First-principles data

According to HSE06+D3, AlGa3TeSeS2 (space group #1) (P1 atomic arrangement with 50% mixed pairs) has a density of 4.199 g/cm³, a mean distance to the nearest neighbour of 2.407 Å, a lattice constant a of 7.489 Å, a lattice constant b of 7.492 Å and a lattice constant c of 8.523 Å. According to DFT (PBEsol), MnRhGa (space group Pnma) (remark: not the ground state) has a density of 9.494 g/cm³, a mean distance to the nearest neighbour of 2.515 Å, a lattice constant a of 5.122 Å, a lattice constant b of 4.090 Å, a lattice constant c of 7.600 Å and a mean distance from the Mn site to its 16 nearest neighbours of 2.914 Å. According to DFT (r2SCAN), Ti6TeS (space group Amm2) (Amm2 order with 67% unlike pairs) has a density of 5.528 g/cm³, a mean distance to the nearest neighbour of 2.572 Å, a lattice constant a of 8.043 Å, a lattice constant b of 10.36 Å and a lattice constant c of 9.666 Å. At the r²SCAN+D3(BJ) level, In3B3N4As2 (space group #38) shows a density of 4.890 g/cm³, a mean distance to the nearest neighbour of 1.730 Å, a lattice constant a of 5.739 Å, a lattice constant b of 2.832 Å, a lattice constant c of 24.35 Å and a mean distance from the In site to its first shell of neighbours of 2.103 Å. At the DFT (r2SCAN) level, Sc5Mn4Pd (space group #123) shows a density of 4.767 g/cm³, a mean distance to the nearest neighbour of 2.910 Å, a lattice constant a of 3.377 Å, a lattice constant c of 16.83 Å and a mean distance from the Mn site to its 8 nearest neighbours of 2.933 Å. At the DFT (PBEsol) level, Hf5Ir4Co (space group #123) (remark: not the ground state) shows a density of 16.99 g/cm³, a mean distance to the nearest neighbour of 2.792 Å, a lattice constant a of 3.300 Å, a lattice constant c of 15.44 Å and a mean distance from the Ir site to its first shell of neighbours of 2.920 Å. According to hybrid DFT (HSE06), ScAl2N3 (space group #38) has a density of 3.549 g/cm³, a mean distance to the nearest neighbour of 1.956 Å, a lattice constant a of 4.298 Å, a lattice constant b of 3.408 Å, a lattice constant c of 18.01 Å and a mean distance from the Sc site to its 5 nearest neighbours of 2.084 Å. At the DFT (PBEsol) level, CaAgAs (space group #186) shows a density of 5.795 g/cm³, a mean distance to the nearest neighbour of 2.742 Å, a lattice constant a of 4.439 Å, a lattice constant c of 7.486 Å and a mean distance from the Ag site to its 3 nearest neighbours of 2.606 Å. At the DFT (r2SCAN) level, MgSc2GeO6 (space group R3) shows a density of 4.419 g/cm³, a mean distance to the nearest neighbour of 1.956 Å, a lattice constant a of 5.179 Å, a lattice constant c of 13.73 Å and a mean distance from the Ge site to its 6 nearest neighbours of 1.920 Å. At the DFT (r2SCAN) level, VPd3 (space group P63/mmc) shows a density of 10.58 g/cm³, a mean distance to the nearest neighbour of 2.711 Å, a lattice constant a of 5.475 Å, a lattice constant c of 4.478 Å and a mean distance from the Pd site to its 12 nearest neighbours of 2.741 Å. At the DFT (r2SCAN) level, MgCdScN (space group #160) shows a density of 4.695 g/cm³, a mean distance to the nearest neighbour of 2.253 Å, a lattice constant a of 6.444 Å and a lattice constant c of 23.09 Å. According to DFT (r2SCAN), WMo3TiC5 (space group #38) has a density of 9.182 g/cm³, a mean distance to the nearest neighbour of 2.186 Å, a lattice constant a of 2.810 Å, a lattice constant b of 2.933 Å, a lattice constant c of 25.43 Å and a mean distance from the Ti site to its 6 nearest neighbours of 2.235 Å. At the DFT (r2SCAN) level, LaSc6InN8 (space group C2/m) shows a density of 5.229 g/cm³, a mean distance to the nearest neighbour of 2.228 Å, a lattice constant a of 10.40 Å, a lattice constant b of 4.693 Å, a lattice constant c of 9.219 Å and a β of the conventional cell of 116.2 °. At the DFT (PBEsol) level, Mn3Pt4Cu (space group #123) (remark: not the ground state) shows a density of 14.94 g/cm³, a mean distance to the nearest neighbour of 2.649 Å, a lattice constant a of 2.830 Å, a lattice constant c of 14.00 Å and a mean distance from the Mn site to its 12 nearest neighbours of 2.722 Å. According to DFT (r2SCAN), cesium orthotitanate (space group #12) has a density of 4.811 g/cm³, a mean distance to the nearest neighbour of 2.352 Å, a lattice constant a of 10.40 Å, a lattice constant b of 6.799 Å, a lattice constant c of 6.590 Å and a β of the conventional cell of 107.6 °. At the DFT (r2SCAN) level, K3AgH4 (space group #44) shows a density of 2.446 g/cm³, a mean distance to the nearest neighbour of 2.081 Å, a lattice constant a of 5.985 Å, a lattice constant b of 8.432 Å, a lattice constant c of 6.166 Å and a mean distance from the K site to its first shell of neighbours of 2.893 Å. According to HSE06+D3, carbon tetrafluoride phase II (P = 4 GPa) has a density of 2.787 g/cm³, a mean distance to the nearest neighbour of 1.322 Å, a shortest distance from C to its first shell of neighbours of 1.322 Å and a longest distance from C to its first shell of neighbours of 1.322 Å. At the DFT (r2SCAN) level, PbSn2HgTe4 (space group Imma) (Imma order with 62% unlike pairs) shows a density of 7.504 g/cm³, a mean distance to the nearest neighbour of 3.158 Å, a lattice constant a of 8.987 Å, a lattice constant b of 12.78 Å and a lattice constant c of 8.905 Å. At the hybrid DFT (HSE06) level, Na8AgAuBr6 (space group #71) shows a density of 3.633 g/cm³, a mean distance to the nearest neighbour of 2.997 Å, a lattice constant a of 8.474 Å, a lattice constant b of 8.604 Å, a lattice constant c of 12.14 Å and a mean distance from the Na site to its 6 nearest neighbours of 3.025 Å. At the hybrid DFT (HSE06) level, ScInB2O6 (space group #148) shows a density of 4.498 g/cm³, a mean distance to the nearest neighbour of 1.529 Å, a lattice constant a of 4.793 Å, a lattice constant c of 15.44 Å and a mean distance from the In site to its 6 nearest neighbours of 2.177 Å. According to DFT (r2SCAN), PbZnSe2 (space group #123) has a density of 7.283 g/cm³, a mean distance to the nearest neighbour of 2.893 Å, a lattice constant a of 4.119 Å, a lattice constant c of 5.785 Å and a mean distance from the Zn site to its 6 nearest neighbours of 2.906 Å. At the DFT (r2SCAN) level, Li4SnSiS6 (space group #8) shows a density of 2.454 g/cm³, a mean distance to the nearest neighbour of 2.262 Å, a lattice constant a of 6.794 Å, a lattice constant b of 11.69 Å, a lattice constant c of 6.792 Å and a β of the conventional cell of 113.0 °. At the DFT (r2SCAN) level, WMoAuAl5 (space group #25) shows a density of 8.410 g/cm³, a mean distance to the nearest neighbour of 2.645 Å, a lattice constant a of 3.728 Å, a lattice constant b of 3.737 Å, a lattice constant c of 8.669 Å and a mean distance from the W site to its 12 nearest neighbours of 2.789 Å. At the DFT (PBEsol) level, Ti4Pt5Al (space group #123) shows a density of 13.42 g/cm³, a mean distance to the nearest neighbour of 2.716 Å, a lattice constant a of 2.792 Å, a lattice constant c of 18.95 Å and a mean distance from the Pt site to its 8 nearest neighbours of 2.737 Å. At the DFT (r2SCAN) level, Pt3Cu2 (space group #166) shows a density of 16.92 g/cm³, a mean distance to the nearest neighbour of 2.592 Å, a lattice constant a of 2.715 Å, a lattice constant c of 32.85 Å and a mean distance from the Pt site to its 12 nearest neighbours of 2.750 Å. According to hybrid DFT (HSE06), ZnCd3S4 (space group #6) has a density of 4.580 g/cm³, a mean distance to the nearest neighbour of 2.451 Å, a lattice constant a of 6.662 Å, a lattice constant b of 4.072 Å, a lattice constant c of 7.095 Å and a β of the conventional cell of 90.08 °. According to DFT (PBEsol), LiIn3 (space group Pm-3m) has a density of 6.525 g/cm³, a mean distance to the nearest neighbour of 3.162 Å, a lattice constant a of 4.472 Å and a mean distance from the Li site to its 12 nearest neighbours of 3.162 Å. According to DFT (r2SCAN), CsLaGe2O6 (space group #123) has a density of 7.115 g/cm³, a mean distance to the nearest neighbour of 2.100 Å, a lattice constant a of 3.937 Å, a lattice constant c of 7.726 Å and a mean distance from the Ge site to its 6 nearest neighbours of 1.968 Å. According to DFT (PBEsol), Co3N2 (space group #139) has a density of 7.798 g/cm³, a mean distance to the nearest neighbour of 1.836 Å, a lattice constant a of 2.740 Å, a lattice constant c of 11.62 Å and a mean distance from the Co site to its first shell of neighbours of 1.927 Å. According to r²SCAN+rVV10, Nb2MoReSe8 (space group #156) has a density of 7.095 g/cm³, a mean distance to the nearest neighbour of 2.558 Å, a lattice constant a of 3.408 Å, a lattice constant c of 25.59 Å and a mean distance from the Se site to its 3 nearest neighbours of 2.559 Å. At the hybrid DFT (HSE06) level, Ca2SeF2 (space group #164) shows a density of 3.514 g/cm³, a mean distance to the nearest neighbour of 2.441 Å, a lattice constant a of 4.016 Å, a lattice constant c of 6.669 Å and a mean distance from the Se site to its 6 nearest neighbours of 2.922 Å. At the DFT (PBEsol) level, Au2Ni2TeO6 (space group C2/m) (remark: not the ground state) shows a density of 8.329 g/cm³, a mean distance to the nearest neighbour of 1.996 Å, a lattice constant a of 5.218 Å, a lattice constant b of 9.153 Å, a lattice constant c of 6.334 Å and a β of the conventional cell of 104.4 °.